Computed values

crystal & case & functional & remark & log10 of the net rate per site in s⁻¹, ignoring competing reactions (150 °C) & log10 of the net rate per site in s⁻¹, ignoring competing reactions (250 °C) & log10 of the net rate per site in s⁻¹, ignoring competing reactions (350 °C) \\
\hline
a-SiO$_{2}$ with an OH site density of 4.1 sites/nm² & reaction O-[C3H9Si]* + MoCp2H2 → O-MoH(C5H5)2* + [C3H9Si]H (MoCp2H2 = bis(cyclopentadienyl)dihydridomolybdenum) at a full inhibitor layer of (dimethylamino)trimethylsilane (bound by SiMe3(NMe2) + H* → SiC3H9* + C2H7N; 2.8 per nm²), 1.45 nm² supercell, gas pressure 10 Pa & transition-state theory on r2SCAN+rVV10 & not checked against measurements; a spectator ligand has slipped on or left its metal; one patch of a glass that a learned potential made; the slab has a lower form; with estimated vibrations & -36.7 & -29.8 & -25.1 \\